According to DFT (r2SCAN), Cu3AsTe4 in I-42m (+2% uniaxial strain along [100]) has a mean density of states in a window of roughly ±0.2 eV centred on E_F of 0.329 states/eV per atom, an energy difference ΔE with respect to the unstrained lattice of 1.476 meV per atom and a tension-positive uniaxial stress of 0.869 GPa. At the DFT (LDA) level, TaNb2Mn3 in P4/mmm shows a mean density of states in a window of roughly ±0.2 eV centred on E_F of 0.343 states/eV per atom. At the HISS level, LaCuSb in I41md (on the lattice of LaPtSb) shows a mean density of states in a window of roughly ±0.2 eV centred on E_F of 0.497 states/eV per atom. According to DFT-PBEsol, ZrTe (zirconium monotelluride) in P-6m2 has a mean density of states in a window of roughly ±0.2 eV centred on E_F of 0.144 states/eV per atom, a Hill-averaged shear modulus G_H of 62.90 GPa, a VRH Young's modulus of 157.4 GPa, a C11 of 144.5 GPa, a C12 of 63.19 GPa and a C13 of 89.23 GPa. According to WC, BaLaCd2Sn2 in P-3m1 (lattice fixed to that of BaLaAu2Sn2) has a mean density of states in a window of roughly ±0.2 eV centred on E_F of 0.513 states/eV per atom. According to vdW-DF-cx, La2RhGa in Amm2 has a mean density of states in a window of roughly ±0.2 eV centred on E_F of 0.810 states/eV per atom and a Fermi-surface average of v_F of 3.025 10⁵ m/s. According to r2SCAN-L, CuGeAsSe in R3m has a mean density of states in a window of roughly ±0.2 eV centred on E_F of 0.150 states/eV per atom. At the hybrid DFT (HSE06) level, Nb2Au in I4/mcm shows a mean density of states in a window of roughly ±0.2 eV centred on E_F of 0.667 states/eV per atom. At the DFT-PBEsol level, Ni2In in Fd-3m shows a mean density of states in a window of roughly ±0.2 eV centred on E_F of 1.296 states/eV per atom, a Hill-averaged shear modulus G_H of 37.00 GPa, a VRH Young's modulus of 103.0 GPa, a C11 of 201.9 GPa, a C12 of 137.2 GPa and a C44 of 40.46 GPa. At the r2SCAN+SOC level, Au4Ag3 in I4/mmm shows a mean density of states in a window of roughly ±0.2 eV centred on E_F of 0.290 states/eV per atom. According to AM05, Mg3BeAs2O in P4/mmm has a mean density of states in a window of roughly ±0.2 eV centred on E_F of 0.105 states/eV per atom. According to AM05+SOC, MgScCu2 in P6_3/mmc has a mean density of states in a window of roughly ±0.2 eV centred on E_F of 0.771 states/eV per atom.